DFT results

DFT (r2SCAN) run on interstitial O near the Al2O3/GaN(0001) interface, 0.1 Å into the amorphous Al2O3 from interface 2, the N face, (000-1), of GaN against Al2O3, bonded to 3 Al at charge 0, bonded to 3 Al at charge -2, Fermi level at the VBM of GaN, against O2 molecules (remark: one site in one model; includes a wider rearrangement of the stack; the defect moves or rebonds away from this site; not converged with the cell's size; its depth differs with its charge; not checked against measurements) finished: E_f (q = -1) = 1.54 eV, E_f (q = -2) = 2.17 eV
HISS run on interstitial O near the interface of Al2O3 on cation-terminated In0.5Ga0.5As(001), 0.8 Å into the In0.5Ga0.5As from interface 2, the lower cation-terminated (001) face of In0.5Ga0.5As against Al2O3, bonded to 1 As + 1 In at charge 0, bonded to 1 Ga + 2 In at charge -2, Fermi level at the VBM of In0.5Ga0.5As, against O2 molecules (remark: one site in one model; not checked against measurements) finished: E_f (q = 0) = -1.37 eV, E_f (q = -1) = 0.77 eV, E_f (q = -2) = 0.69 eV